Simulation summary

At the DD-RSH-CAM level, La6UO12 (space group R-3) shows a calculated largest E<sub>g</sub> near the Fermi energy of 5.171 eV and a calculated electronic gap between occupied and empty levels of 5.171 eV.
At the r²SCAN level, Pt<sub>V</sub> in tetragonal scheelite BVO (site fraction 1/4) shows a calculated largest E<sub>g</sub> near the Fermi energy of 1.096 eV and a calculated electronic gap between occupied and empty levels of 0.000 eV.
According to HSE, WMoSe<sub>3</sub>Te (space group P-6m2, #187) has a calculated largest E<sub>g</sub> near the Fermi energy of 0.845 eV and a calculated electronic gap between occupied and empty levels of 0.845 eV.
At the optB88-vdW level, neutral Pt<sub>S</sub> (next to 1 Pt and 1 S) in BaPtS<sub>6</sub> (space group P-1, #2) (24 atoms/cell) shows a calculated largest E<sub>g</sub> near the Fermi energy of 0.642 eV and a calculated electronic gap between occupied and empty levels of 0.642 eV.
According to HSE, P<sub>S</sub> in Mg<sub>2</sub>CuGaS<sub>4</sub> (space group I-42m, #121) (site fraction 1/16) has a calculated largest E<sub>g</sub> near the Fermi energy of 1.530 eV, a calculated electronic gap between occupied and empty levels of 0.879 eV, a total spin magnetic moment of the cell of 1 Bohr magnetons and a maximum atom-resolved spin moment of 0.320 Bohr magnetons.
According to r²SCAN, Ge substituting for Ga in SrGa2B2O7 (space group R32) (25% Ge) has a calculated largest E<sub>g</sub> near the Fermi energy of 2.866 eV and a calculated electronic gap between occupied and empty levels of 0.000 eV.
According to DD-RSH-CAM, ZnLi2GeS4 (space group Pc, monoclinic) has a calculated largest E<sub>g</sub> near the Fermi energy of 4.766 eV and a calculated electronic gap between occupied and empty levels of 4.766 eV. When ZnLi2GeS4 (Pc) is measured, the band gap is 3.49 eV (β, monoclinic).
According to HSE, Zn<sub>Ga</sub> (site 3 of 5) in InGa<sub>5</sub>As<sub>4</sub>Sb<sub>2</sub> (space group Pmm2, #25) (site fraction 1/10) has a calculated largest E<sub>g</sub> near the Fermi energy of 0.321 eV and a calculated electronic gap between occupied and empty levels of 0.000 eV.